Mg(VO)$_{2}$(PO$_{4}$)$_{2}$ (P2$_{1}$/c), (010) surface, top layer half a layer of O, then V, from the bulk band edges by r2SCAN+U → electron affinity χ 4.18 eV
barite (BaSO$_{4}$), (001) surface, top layer O, then O and Ba, from the bulk band edges by hybrid DFT (HSE06) → electron affinity χ 0.00 eV
Al$_{2}$SnTe (I$\bar{4}$2d), (110) surface, top layer Al$_{2}$SnTe, then Al$_{2}$SnTe, from the bulk band edges by hybrid DFT (HSE06) → electron affinity χ 3.38 eV
CaZrO$_{3}$ (R$\bar{3}$), (0001) surface, top layer Ca, then 3 O, from the bulk band edges by DFT (r2SCAN) → electron affinity χ -0.94 eV
CuNbO$_{3}$ (P2$_{1}$/c), (010) surface, top layer 2 O, then O, from the bulk band edges by hybrid DFT (HSE06) → electron affinity χ 4.50 eV
Gd$_{3}$GaO$_{6}$ (Cmc2$_{1}$), (010) surface, top layer 2 O, then O and 3 Gd, from the bulk band edges by DFT (r2SCAN) → electron affinity χ 1.90 eV
Sr$_{3}$Al$_{2}$N$_{4}$ (Pnna), (001) surface, top layer 2 Sr, then Sr, from the bulk band edges by hybrid DFT (HSE06) → electron affinity χ -0.30 eV
Bi$_{6}$MgNb$_{3}$O$_{18}$ (P1), (100) surface, top layer O, then Bi, from the bulk band edges by hybrid DFT (HSE06) → electron affinity χ 5.31 eV
Sr$_{2}$YCu$_{2}$GaO$_{7}$ (Ima2), (411) surface, top layer O, then O (out of Cu$_{2}$O$_{5}$) and Sr, from the bulk band edges by DFT (r2SCAN) → electron affinity χ 4.02 eV
BaSr$_{2}$MgSi$_{2}$O$_{8}$ (P$\bar{3}$m1), (10$\bar{1}$0) surface, top layer half a layer of BaMg, then 2 O and SrSiO$_{2}$, from the bulk band edges by DFT (r2SCAN) → electron affinity χ -1.43 eV
Ni$_{2}$PtS$_{6}$ (C2/m), (20$\bar{1}$) surface, top layer 3 S, then Ni$_{2}$Pt, from the bulk band edges by r2SCAN+rVV10 → electron affinity χ 5.62 eV
ordered AgTe$_{0.5}$Se$_{0.5}$S (Cc), (11$\bar{1}$) surface, top layer 0.5 Ag (out of AgSe), then S, from the bulk band edges by hybrid DFT (HSE06) → electron affinity χ 3.90 eV